crystal & symmetry & theory & remark & E$_{f}$ [eV per atom] & experiment \\
\hline
tetragonal CCrFe$_{2}$Sn & P4/mmm, #123 & DFT-PBEsol & - & 0.0 & - \\
Ti4N & Cmmm & DFT-PBEsol & - & -0.8 & - \\
orthorhombic HfN$_{4}$TiZr$_{2}$ & Pmm2, #25 & GAM & - & -1.0 & - \\
trigonal Cl$_{6}$InMnV & P312, #149 & DFT (r2SCAN) & - & -1.5 & - \\
monoclinic Ba$_{3}$MoS$_{6}$ & C2/m, #12 & DFT-PBEsol & - & -1.3 & - \\
hexagonal N$_{3}$TaVZr & P$\bar{6}$, #174 & r²SCAN+SOC & - & -1.3 & - \\
monoclinic Ge$_{2}$InO$_{7}$Sc & C2, #5 & DFT-PBEsol & - & -2.1 & - \\
cubic Al$_{3}$BN$_{4}$ & P$\bar{4}$3m, #215 & DFT (r2SCAN) & - & -1.3 & - \\
orthorhombic Ag$_{2}$SeTe$_{2}$Ti & Cmc2$_{1}$, #36 & optB88-vdW & doubtful: it includes the strain energy of another functional's geometry & -0.4 & - \\
Y3PtNi2 & P4/mmm & DFT-PBEsol & - & -0.6 & - \\
hexagonal N$_{6}$NbTa$_{3}$V$_{2}$ & P$\bar{6}$, #174 & DFT-PBEsol & - & -1.2 & - \\
rhombohedral Al$_{2}$LiNbO$_{6}$ & R3, #146 & r²SCAN+D3(BJ)-ATM & doubtful: it includes the strain energy of another functional's geometry & -3.0 & - \\
tetragonal AlMg$_{3}$Ti$_{4}$ & P4/mmm, #123 & mBEEF & - & 0.1 & - \\
tetragonal AgNbNi$_{2}$ & P4/mmm, #123 & DFT (LDA) & doubtful: it includes the strain energy of another functional's geometry & 0.0 & - \\
CuSnO3 & Pmma & DFT (LDA) & doubtful: it includes the strain energy of another functional's geometry & -1.4 & - \\
TiHfV2N4 & P3m1 & DFT (r2SCAN) & - & -1.5 & - \\
Ga7AlAs7P & R3m & PET-MAD-S 1.6+D3(BJ) (machine-learned potential) & - & -0.5 & - \\
tetragonal AgCa$_{2}$Y & P4mm, #99 & mBEEF & - & -0.2 & - \\
rhombohedral C$_{2}$GePb$_{5}$ & R3m, #160 & hybrid DFT (HSE06) & - & 0.8 & - \\
CaAuGaAl2 & I4mm & WC & - & -0.6 & - \\
trigonal Mo$_{2}$S$_{7}$SeW$_{2}$ & P3m1, #156 & optB88-vdW & doubtful: it includes the strain energy of another functional's geometry & -1.0 & - \\
rhombohedral Pd$_{2}$SrZn & R$\bar{3}$m, #166 & DFT-PBEsol & - & -0.6 & - \\
Sr2La4Pd3Pt3 & I4/mmm & PET-MAD-S 1.6 (machine-learned potential) & - & -0.9 & - \\
rhombohedral silver indium telluride (AgInTe$_{2}$) & R3m, #160 & vdW-DF-cx & - & -0.1 & AgInTe2 (I-42d): formation enthalpy = -123 kJ/mol \\
trigonal Ge$_{2}$O$_{6}$Zr & P$\bar{3}$1m, #162 & OFR2 & - & -2.3 & - \\
hexagonal CGeV$_{2}$ & P6$_{3}$/mmc, #194 & r²SCAN+SOC & - & -0.6 & - \\
orthorhombic CHf$_{2}$N & Pmma, #51 & PET-OMat-S (machine-learned potential) & - & -1.3 & - \\
Hf2ZrRh & P4/mmm & hybrid DFT (HSE06) & - & -0.5 & - \\
Li3AgBr3I & Cm & hybrid DFT (HSE06) & - & -1.4 & - \\
Sr4SnTe5 & I4/mmm & optB88-vdW & doubtful: it includes the strain energy of another functional's geometry & -1.5 & - \\
NaClF2 & C2/m & PET-MAD-S 1.6+D3(BJ) (machine-learned potential) & - & -1.8 & - \\
Sn3Si2 & R-3m & PET-OMat-S (machine-learned potential) & - & 0.1 & - \\